DFT results

According to r2SCAN+U, the calcium copper manganese oxide CaCu2MnO6 (#12) has an E_f of -1.61 eV per atom.